Calculated properties

Calculations on half-Heusler TaFeSb ((001) plane strained biaxially by -0.5%) with GLLB-SC (remark: doubtful) yield an electron effective mass of 0.36 m_e. With DFT-PBEsol, we obtain for Ti3Si3N8 (R3) an electron effective mass of 1.62 m_e.